DFT results

Crystal	Symmetry	System	Theory	Remark	Result
WC-type tungsten mononitride	-	zinc-for-tungsten substitution, 1 of 18 replaced	r2SCAN	-	DOS within ~0.4 eV of EF 0.430 states/eV per atom
In2Al2BAs5(11-20)	No. 160	d_slab = 6.0 Å	r2SCAN+D3(BJ)-ATM	doubtful: it includes the strain energy of another functional's geometry	E_surf 0.60 J m⁻²
In2GaAs2Sb	P-3m1	(10-10) surface, 6.8 Å film	r2SCAN	-	work function 4.17 eV
CrTiHfN3	No. 156	-	MACE-MPA-0 (machine-learned potential)	not the ground state	modulus of rigidity (Hill average) 115.8 GPa; Hill Young's modulus EH 300.1 GPa; C11 396.7 GPa; C12 167.8 GPa; C13 166.3 GPa; C33 415.3 GPa